Simulation summary

At the r2SCAN meta-GGA level, B2 InPd (-1.6% uniaxial strain along [110]) shows a lowest Γ-point phonon frequency excluding acoustic modes (imaginary reported as negative) of 132.2 cm⁻¹.
At the HSE06 hybrid DFT level, LuCuSi (P63mc) shows a lowest Γ-point phonon frequency excluding acoustic modes (imaginary reported as negative) of 99.28 cm⁻¹.
According to r2SCAN+D3(BJ), SeTa2 (P4/nmm, no. 129) (+1.6% uniaxial strain along [100]) has a lowest Γ-point phonon frequency excluding acoustic modes (imaginary reported as negative) of 44.01 cm⁻¹.
At the r2SCAN meta-GGA level, BeZnHg4Se4Te2 (Cm) (at 4 GPa) shows a lowest Γ-point phonon frequency excluding acoustic modes (imaginary reported as negative) of 14.12 cm⁻¹.
According to r2SCAN meta-GGA, Ca4N2ClI (R-3m) has a lowest Γ-point phonon frequency excluding acoustic modes (imaginary reported as negative) of 64.88 cm⁻¹, an orientation-averaged phonon thermal conductivity at room temperature of 4.383 W/m-K, a κL (⊥ c, 300 K) of 5.755 W/m-K, a phonon thermal conductivity along the c-axis at room temperature of 1.640 W/m-K and a mean κ_lat of the monoisotopic crystal at room temperature of 4.439 W/m-K.
According to HSE06 hybrid DFT, AlCaMgZn2 (I-4m2, no. 119) (+1.5% biaxial strain in the (001) plane, other dimensions held) has a lowest Γ-point phonon frequency excluding acoustic modes (imaginary reported as negative) of 99.01 cm⁻¹.
At the HSEsol level, Au2Ge2Y (I4/mmm, no. 139) (at 6 GPa) shows a lowest Γ-point phonon frequency excluding acoustic modes (imaginary reported as negative) of 49.68 cm⁻¹.
According to DFT (PBEsol), ordered Ta0.5Nb1.5Ni (Fmm2, no. 42) has a lowest Γ-point phonon frequency excluding acoustic modes (imaginary reported as negative) of 87.53 cm⁻¹.
According to r2SCAN meta-GGA, HfCo2In (Fm-3m) has a lowest Γ-point phonon frequency excluding acoustic modes (imaginary reported as negative) of 167.6 cm⁻¹.
According to HSE06 hybrid DFT, PdPt6Ti (P4/mmm, no. 123) (-1% biaxial strain in the (001) plane) has a lowest Γ-point phonon frequency excluding acoustic modes (imaginary reported as negative) of 86.15 cm⁻¹.
At the r2SCAN meta-GGA level, stannite Ag2CoS4Sn (remark: not the ground state) shows a lowest Γ-point phonon frequency excluding acoustic modes (imaginary reported as negative) of 48.80 cm⁻¹.
According to HSE06 hybrid DFT, CsNaO4Os (I-4, no. 82) has a lowest Γ-point phonon frequency excluding acoustic modes (imaginary reported as negative) of 66.28 cm⁻¹.